Simulation summary

Compound & Space group & Case & Method & Result \\
\hline
BaIr & R-3m & - & AM05 & average DOS within approximately ±0.2 eV of the Fermi level 1.365 states/eV per atom; avg. Fermi velocity vF 2.568 10⁵ m/s; largest atomic spin magnetic moment 0.000 μ_B \\
hexagonal GaBNAs & P-6m2 & (0001) biaxial strain, ε = -3% & MS0 & calculated direct band gap 0.476 eV \\
rhombohedral Hg₄Se₃Te & R3m & - & PET-MAD-S 1.6 (machine-learned potential) & frequency of the lowest Γ-point optical mode (negative values denote imaginary frequencies) 18.03 1/cm \\
half-Heusler LaPtBi & F-43m & - & MACE-MPA-0 (machine-learned potential) & highest Gamma-point phonon wavenumber of the calculated cell 124.0 1/cm \\